compound	space group	system	functional	result
rocksalt indium phosphide(001)	Fm-3m, #225	film thickness 8.3 Å	GGA-PBEsol	near-Fermi-level density of states (DOS, window half-width ≈ 0.2 eV) 0.602 states/eV per atom
Al6 Cu1 Ni2 Pt1(11-20)	P3m1, #156	film thickness 6.1 Å	r²SCAN	mean NN distance 2.422 Å; extent of the slab's atomic coordinates along the surface normal 4.404 Å; smallest interatomic separation 2.349 Å